DFT results

Ta3Nb5Si6 [Amm2]; DFT (PBEsol); E_form: -0.42 eV per atom
Zr6TiBi2 [P-62m]; r²SCAN+SOC; average DOS within approximately ±0.4 eV of the Fermi level: 0.747 states/eV per atom
Ag2AuIn [P3m1], (11-20) slab, 9.0 Å slab; r2SCAN meta-GGA (remark: doubtful); average DOS within approximately ±0.2 eV of the Fermi level: 0.301 states/eV per atom
MnFe7 [I4/mmm]; r2SCAN meta-GGA (remark: doubtful); mean atomic volume: 12.2 Å3/atom
La2Y3ScTe6 [P-1], neutral lanthanum self-interstitial (La_i), 36-site supercell, all Δμ = 0 relative to the elemental phases; HSE06 hybrid DFT (remark: doubtful: it includes the strain energy of another functional's geometry); defect formation energy: 1.76 eV
Y4Ag3Ga [R-3m], neutral silver antisite on the yttrium site (Ag_Y) (next to 5 Ag and 3 Ga), 32-atom host supercell; DFT-LDA; average DOS within approximately ±0.4 eV of the Fermi level: 0.809 states/eV per atom
tin monosulfide [Cmc21], 2D form, 1-layer; HSE06 hybrid DFT; conduction band minimum below the vacuum level: 2.91 eV [experiment: SnS (Pnma): electron affinity = 3.65 eV (single crystal, 300 K, XPS and IPES)]
Mn4ZrTiSe8 [P-1]; PET-OMat-S (machine-learned potential); transverse wave speed c_T in a polycrystalline solid: 2.283 km/s; Debye temperature Θ_D from the average sound velocity: 271.6 K
Y2ScAs2 [P4/mbm], neutral scandium-site vacancy (V_Sc), 30-site supercell, all Δμ = 0 relative to the elemental phases; MACE-MPA-0 (machine-learned potential); defect formation energy: 1.62 eV
InGaS2Se [Cmc21], 2D form, thickness of 3 layers; r²SCAN+D3(BJ); conduction band minimum below the vacuum level: 4.57 eV
Ba6NO3F2 [C2/m], (010) slab, 11.7 Å slab; HSE06 hybrid DFT; E_vac − E_F: 2.37 eV
V2W2CN3 [Fmm2], neutral V vacancy, 24-atom cell; DFT (PBEsol); average DOS within approximately ±0.4 eV of the Fermi level: 0.292 states/eV per atom
CoNi2 [I41/amd], (001) surface, 10.3 Å film; BEEF-vdW; average DOS within approximately ±0.2 eV of the Fermi level: 1.418 states/eV per atom; highest spin moment of any atom: 1.985 Bohr magnetons
CdI2-type hafnium diselenide, manganese substituting for hafnium (Mn_Hf), 1 out of 9; r²SCAN+rVV10; total spin magnetic moment of the cell: 3 Bohr magnetons; highest spin moment of any atom: 3.392 Bohr magnetons
Ta3V2CN4 [P-6m2], neutral carbon-site vacancy (v_C), 40-atom host supercell; HSE06 hybrid DFT; average DOS within approximately ±0.4 eV of the Fermi level: 0.226 states/eV per atom
V2WB6 [P6/mmm], neutral tungsten antisite on the vanadium site (W_V), 27-site supercell, all Δμ = 0 relative to the elemental phases; DFT (PBEsol); defect formation energy: 2.07 eV